{"compound": "Co2Si (amorphous)", "system": "quenched melt, initial moments set parallel", "method": "LDA on PBEsol geometries", "remark": "a learned potential made the glass", "average absolute atomic magnetic moment [μ_B]": 0.28, "largest atomic moment (magnitude) [μ_B]": 1.29}
{"compound": "hexagonal Ti", "space_group": "P63/mmc, #194", "system": "solute Sb atoms", "method": "optB86b-vdW on r²SCAN geometries", "remark": "the same calculation in r2SCAN missed its lab check on differences between solutes", "activation energy for vacancy-mediated diffusion at equilibrium, referenced to the most stable site [eV]": 2.57}
{"compound": "thermal ALD of CoSi2 on Co/Si-terminated CoSi2(110) from Co(iPr-amd)2, then SiH3Cl", "system": "doses: 10 Pa for 2 s then 100 Pa for 10 s, with 5 s purges, iPr-amd: N,N'-diisopropylacetamidinate", "method": "a mean-field microkinetic model on rev-vdW-DF2 (worse than guessing on published processes)", "remark": "this model missed its lab check; the precursor already loosens a ligand as it lands; the model has no sink for the precursor's carbon, so any that stays limits growth; saturation is unsure, as dense layers rebuild the surface; no growth of CoSi2, with solid SiC favoured; that may be false, as this functional puts deposition too far uphill", "net number of Co atoms deposited per unit area per cycle at 200 °C [atoms/nm²]": 0.00, "net number of Si atoms deposited per unit area per cycle at 200 °C [atoms/nm²]": 0.00, "net number of Co atoms deposited per unit area per cycle at 400 °C [atoms/nm²]": 0.00, "net number of Si atoms deposited per unit area per cycle at 400 °C [atoms/nm²]": 0.00}
{"compound": "amorphous In-Zn oxide (In:Zn = 1:2)", "system": "O atom (bonded to 2 In and 2 Zn; 3.55 Å from the defect) at an O vacancy holding two H (charge +2; as one H on metal and a hydroxyl; the missing O was bonded to 1 In and 3 Zn; nearest metals Zn at 1.7 Å, In at 1.9 Å, Zn at 2.2 Å, Zn at 2.7 Å and In at 3.3 Å)", "method": "DFT (r2SCAN)", "remark": "not checked against measurements; a learned potential made the glass; without the cell's charged background, about 0.2 eV higher per unit of positive charge; with the core hole its sign may differ", "O 1s binding energy shift in the initial-state approximation, relative to the O mean in the pristine film [eV]": 0.01, "initial-state ΔBE(O 1s) vs. the same atom without the defect [eV]": 0.10}